DFT results

Task: estimate the HSE result for the (Cl(O)–Hf(Zr)) defect complex in m-ZrO2 (charge 0, spin 1/2, on the O site with 3 Zr at a mean 2.09 Å, about C1 symmetry, nucleus: Cl with 1 Hf at 2.42 Å, 2 Zr at 2.44 to 2.59 Å and 3 O at 2.65 to 2.70 Å, part of the defect, 2.44 Å from the atom with the most spin) (remark: the isotropic part lacks core polarization; in a test radical the isotropic part was over 25% off the all-electron value).
Answer: chlorine-35 hyperfine interaction principal value closest to zero -2.09 MHz, principal component of A(³⁵Cl) with the second-largest magnitude -2.93 MHz and largest-magnitude principal value of the ³⁵Cl hyperfine tensor -3.62 MHz